{"compound": "ZnMn2C", "space_group": "R3m", "method": "DFT-PBEsol", "V/N [Å3/atom]": 10.6}
{"compound": "GaAl3Co2", "space_group": "Pn-3m", "method": "DFT (r2SCAN)", "ρ_calc [g cm⁻³]": 5.072, "average nearest-neighbor distance [angstrom]": 2.426, "lattice constant a [angstrom]": 5.602, "average distance from Al to its 4 nearest neighbors [angstrom]": 2.426, "average distance from Ga to its 4 nearest neighbors [angstrom]": 2.426}
{"compound": "Ag5Au", "space_group": "Pm", "method": "PET-OMAD-S (machine-learned potential)", "V/N [Å3/atom]": 16.7}
{"compound": "Bi2PdY(101)", "space_group": "P4/nmm", "system": "8.2-Å-thick slab", "method": "vdW-DF3-opt2", "work function Φ [eV]": 4.39}